First-principles data

revPBE gives MnCoAlIn (space group Imma, #74) (remark: doubtful: it includes the strain energy of another functional's geometry) a formation energy referenced to the P4/mmm phases of MnCoAl2 and MnCoIn2 of 103.1 meV per atom.